crystal	system	method	shortest indium–carboxyl oxygen bond length [angstrom]	largest distance from In to a coordinated carboxyl O atom [angstrom]	d(In–N_amine) [angstrom]	distance from In to the nearest coordinated water oxygen [angstrom]	longest In–water bond distance [angstrom]
[In(C4H5NO4)(H2O)3]+ in water	octahedral, singlet, ligand bound by 1 amine N and 2 carboxyl O; ligand, in any protonation state: L-aspartate	B3LYP-D4/C-PCM with no outer waters	2.149	2.176	2.236	2.214	2.233